Simulation summary

RbGaPaBr6 (#163) was studied in r2SCAN+rVV10, where its field gradient Vzz (Rb) equals 0.95 ×10²¹ V/m², its field gradient's asymmetry (Rb) equals 0.00, its quadrupole coupling size (Rb) equals 3.08 MHz, its highest NQR line (Rb) equals 1.54 MHz, its field gradient Vzz (Ga) equals 0.38 ×10²¹ V/m² and its field gradient's asymmetry (Ga) equals 0.00.